Calculated properties

| formula | case | theory | remark | mean ICOHP of the intact Ti–O back bonds before modification, for surface Ti bonded to 1 Cl of the added atoms [eV] | post-modification mean ICOHP of surviving back bonds to O at surface Ti bonded to 1 added Cl [eV] |
|---|---|---|---|---|---|
| initially bare anatase TiO2(101), after adsorbing 7.8 HCl per nm² | 1.16 nm² cell | r2SCAN+rVV10 | a rebuilt layer, which a real surface needn't reach; from a provisional projection | -4.61 | -4.05 |